Task: estimate the r²SCAN result for a (11-20)-oriented Ca5Ir3O12 surface in P-62m (terminated by 2 O, with 2 Ca and O beneath).
Answer: work function φ 4.75 eV

Task: estimate the r²SCAN result for a (0 1 0)-oriented Pt6B surface in C2/c (terminated by half a layer of Pt, with 2 Pt beneath).
Answer: work function φ 5.37 eV

Q: What does r²SCAN give for a (10-11)-oriented MgB surface in R-3m (Mg-terminated, with B beneath)?
A: The work function φ is 3.21 eV.

Task: estimate the r²SCAN result for a (0 1 1)-oriented V2Rh3Ir3 surface in Amm2 (RhIr-terminated, with VRh beneath).
Answer: work function φ 4.98 eV

Task: estimate the r²SCAN result for a (0 0 1)-oriented Y2AlSi2 surface in Immm (Y-terminated, with AlSi2 beneath).
Answer: work function φ 2.50 eV

Q: What does r²SCAN give for a (1 0 0)-oriented rutile CrO2 surface in P4_2/mnm (O-terminated, with Cr beneath)?
A: The work function φ is 6.48 eV.

Task: estimate the r2SCAN+rVV10 result for the (001) surface of K2NdP2S7 in P21/c (ending in KS over P).
Answer: work function φ 4.32 eV

Task: estimate the r²SCAN result for a (10-10)-oriented YIr3Ga2 surface in P6/mmm (YIr-terminated, with Ga beneath).
Answer: work function φ 3.96 eV

Task: estimate the r²SCAN result for the (100) surface of BaBiO3 in Pm-3m (ending in BiO2 over BaO).
Answer: work function φ 4.64 eV

Task: estimate the r²SCAN result for a (1 2 1)-oriented MnIr4 surface in I4/m (MnIr4-terminated, with MnIr4 beneath).
Answer: work function φ 5.20 eV

Task: estimate the r²SCAN result for a (1 0 1)-oriented MgHf2Zn3 surface in P4/mmm (HfZn-terminated, with MgZn beneath).
Answer: work function φ 3.80 eV

Q: What does r²SCAN give for the (0001) surface of Mg5Rh2 in P63/mmc (ending in 3 Mg over Mg3Rh4)?
A: The work function φ is 3.42 eV.

Q: What does r²SCAN give for the (001) surface of ScFeSi in Pnma (ending in Sc over Si)?
A: The work function φ is 3.55 eV.

Q: What does r²SCAN give for a (1 1 1)-oriented GaCr4S8 surface in F-43m (Ga-terminated, with 4 S beneath)?
A: The work function φ is 6.26 eV.

Task: estimate the r²SCAN result for the (110) surface of cubic Zr2C in Fd-3m (ending in half a plane of C over Zr).
Answer: work function φ 3.53 eV

Task: estimate the r²SCAN result for a (1 0 0)-oriented MnIr5Al4 surface in P4/mmm (terminated by Mn0.5Al2.5 (out of MnAl4), with 5 Ir beneath).
Answer: work function φ 3.82 eV